Computed values

We ran r2SCAN meta-GGA on In3Ag7 [P-1] and found that its mean density of states in a window of roughly ±0.4 eV centred on E_F is 0.277 states/eV per atom.